First-principles data

Calculations on Pb2SSe in Pmm2 with DFT (PBE) yield an atomic volume of 28.8 A^3/atom.

With MACE-MPA-0+D3(BJ) (machine-learned potential), we obtain for silver lanthanum tantalum oxide (AgLaTa₂O₇) in #123 a formation energy from the elements of -2.73 eV per atom.